First-principles data

Crystal  System  Method  Remark  log10 of the per-second rate, lowest barrier, for 2 M–H → H2 at charge 0 and 100 °C  log10 of the per-second rate, lowest barrier, for 2 M–H → H2 at charge 0 and 250 °C  log10 of the per-second rate, lowest barrier, for 2 M–H → H2 at charge 0 and 400 °C
O vacancy decorated with two H atoms in amorphous InGaZnO4 quenched at 270 K/ps  mean over sites  DD-PBE0 + transition-state theory with r2SCAN prefactors  a learned potential made the glass; not checked against measurements; a larger cell would probably lower r2SCAN's barrier at some sites  -9.2  -2.7  0.9